First-principles data

r2SCAN predicts that the (01-12) surface of Ca3Co2Al4Si7 [P-3m1] (no spin) has a surface energy of 1.08 J/m2. PBE gives BaLaGa(010) surface [Cmcm, no. 63] a surface energy of 0.23 J/m2. r2SCAN predicts that full-Heusler Ni2ZrSn(110) surface (NSP calculation) has a surface energy of 1.56 J/m2. PBE predicts that the (001) surface of BaRu2Si2 [I4/mmm] has a surface energy of 0.79 J/m2. r2SCAN gives NdPt2H2(21-31) surface [P6/mmm, no. 191] a surface energy of 0.95 J/m2. PBE predicts that NaLiHf2Ge2(001) surface [P-4m2, no. 115] has a surface energy of 0.47 J/m2. r²SCAN+rVV10 gives the (100) surface of TlPb2Br4Cl3 [C2/m] a surface energy of 0.19 J/m2. r²SCAN+rVV10 predicts that B1 scandium arsenide(100) surface has a surface energy of 0.91 J/m2. PBE gives CsPt2Sn2(001) surface [I4/mmm, no. 139] a surface energy of 0.21 J/m2. r²SCAN+rVV10 predicts that the (11-1) surface plane of tin tetrachloride (SnCl4) [P21/c, no. 14] has a surface energy of 0.22 J/m2. r2SCAN predicts that Ti4MoSiSb2(110) surface [I4/mcm, no. 140] has a surface energy of 1.65 J/m2. r2SCAN predicts that the (211) surface of MgAu2 [I4/mmm] has a surface energy of 0.99 J/m2. r2SCAN predicts that the (11-22) surface of DyPtP [P-6m2] has a surface energy of 1.29 J/m2. PBE gives CeTa3(221) surface [Pm-3m, no. 221] (alternative termination) (remark: perhaps lowered by a distortion) a surface energy of 1.13 J/m2. r²SCAN+rVV10 predicts that RbRh2P2(001) surface [I4/mmm, no. 139] has a surface energy of 0.52 J/m2. r2SCAN gives the (001) surface of Ag3Te2 [P4/nmm] a surface energy of 0.10 J/m2. r²SCAN+rVV10 predicts that PbTi2SnO6(110) surface [P4mm, no. 99] has a surface energy of 0.99 J/m2. r2SCAN predicts that D022 HfGa3(101) surface has a surface energy of 1.32 J/m2. r2SCAN predicts that YAl2Si2(01-12) surface [P-3m1, no. 164] has a surface energy of 0.88 J/m2. r2SCAN predicts that Sr2PdAu(211) surface [Fm-3m, no. 225] has a surface energy of 0.63 J/m2. r2SCAN gives PrNiSb(0001) surface [P63/mmc, no. 194] (NSP calculation) a surface energy of 1.31 J/m2. PBE predicts that CsOsSn4(001) surface [I4/mcm, no. 140] (alternative termination) has a surface energy of 0.27 J/m2. r2SCAN predicts that BaPd2P2(001) surface [P4/mmm, no. 123] (alternative termination) has a surface energy of 0.93 J/m2. PBE predicts that La2Os(010) surface [Pnnm, no. 58] has a surface energy of 0.83 J/m2.